Crystal  Space group  Method  R(450 nm) [%]  R(550 nm) [%]  R(633 nm) [%]  R(650 nm) [%]
SnPt₆Ba₂Ge  C2/m  r2SCAN  54  54  54  54
Zn₃AuIrRhZr₃  P6̄  r2SCAN  53  57  55  54
Pd₅Si  C2/m  r2SCAN  56  62  66  66
Ir3Ga2S2  R-3m  r2SCAN  44  47  55  55
Al₈W₃  C2/m  r2SCAN  52  50  48  48
SnIn₂Au₄  R3̄m  r2SCAN  79  83  85  85
Pb₂Sc₄N  I4/mmm  r2SCAN  38  47  52  52
CaZrAs  I4/mmm  r2SCAN  31  38  37  39
Y₅GeTe₅  C2/m  r2SCAN+rVV10  33  29  28  28
Ni₂TmP₂  I4/mmm  r2SCAN  44  43  48  50
Ni₂TiHf₂  Immm  r2SCAN  53  58  62  61
ZnPt₇  Fm3̄m  r2SCAN  65  73  78  79
Cu₃RhCa₂Ge₄  P4̄m2  r2SCAN  41  59  69  71
La3Cu4Sn4  Immm  r2SCAN  51  50  50  49
SrAuIn3  I4mm  r2SCAN  61  57  63  63
Ni₆Mg₂BC  Fm3̄m  r2SCAN  42  52  52  53
Zn₆Mg₆Y  Immm  r2SCAN  75  76  76  76
Pt₃SrGe  I4mm  r2SCAN  51  57  58  57
Ni₂FeLa  R3̄m  r2SCAN  54  58  54  55
U₃ScCs₂O₁₂  R3̄m  r2SCAN  17  13  12  12
Ru₂NbHf  Fm3̄m  r2SCAN  53  53  51  51
Ba2AgZn6Ga  C2/m  r2SCAN  57  58  61  61
Al₂Au₂CaBa  P3̄m1  r2SCAN  63  71  68  67
GaRe₄Ti₅  P4/mmm  r2SCAN  51  51  52  51